Task: estimate the revPBE+D3 result for CeAl2 (#227).
Answer: magnetic moment 0.3 μB per atom

Q: What does optB86b-vdW give for sulvanite Cu3NbSe4 (#215)?
A: The formation energy is -0.5 eV per atom.